{"formula": "lanthanum yttrium phosphide La5Y3P8", "sg": "R-3m", "xc": "r2SCAN+rVV10", "atomic volume [Å^3/atom]": 25.8}
{"formula": "Ag3Te", "sg": "I4/mmm", "xc": "r2SCAN", "atomic volume [Å^3/atom]": 20.7}